Simulation summary

Q: What does PBEsol on r2SCAN+rVV10 geometries give for a vacuum-separated HfO₂ (101) slab containing 5 cation planes and constructed from the tetragonal structure (space group P42/nmc) (top and bottom surfaces each with 1 × (3 O removed, 2 N put in their place) per 45 Å² in-plane cell, indices in the 3.6 × 3.6 × 5.2 Å basis) (remark: not checked against measurements; it may have no barrier to the lower form; only metastable)?
A: The surface energy σ (mean of both faces, relative to the crystal and free NH3 and H2O at 0 K) is 2.9 J/m2, the energy with respect to the bulk monoclinic (P21/c) phase and isolated NH₃ and H₂O molecules at 0 K is 941.3 meV per cation, the total energy change from the clean film per replacement of 3 O by 2 N, with NH₃ uptake and H₂O release (exothermic if negative) is 4.600 eV and the magnitude of the vacuum-level offset between the two faces is 0.00 eV.

Q: What does PBEsol on r2SCAN+rVV10 geometries give for a free-standing (011) slab of polar orthorhombic (Pca21) ZrO₂ with 4 cation layers (polar direction c, 38 Å² surface cell with 1 F⁻ attached to the positive face and 1 O exchanged for F on the negative face) (remark: not checked against measurements)?
A: The surface energy σ (mean of both faces, relative to the crystal and free HF and H2O at 0 K) is 0.8 J/m2, the energy with respect to the bulk monoclinic (P21/c) phase and isolated HF and H₂O molecules at 0 K is 500.5 meV per cation, the bulk energy of the parent phase with respect to monoclinic P21/c bulk is 52.3 meV per cation and the vacuum-level shift on going from the negatively to the positively polarised face is 1.68 eV.

Q: What does LDA on r2SCAN+rVV10 geometries give for a free-standing (100) slab of nonpolar orthorhombic (Pbcn) Hf₀.₅Zr₀.₅O₂ with 6 cation layers (2 H₂O adsorbed on each side of the slab per 30 Å² cell, Hf and Zr on alternating planes, indexed to a 4.9 × 5.7 × 5.2 Å bulk cell) (remark: the same calculation in r2SCAN+rVV10 missed its lab check)?
A: The surface energy σ (mean of both faces, relative to the crystal and free H2O at 0 K) is -0.4 J/m2 and the adsorption energy per H₂O relative to the bare film (negative if favorable) is -2.244 eV.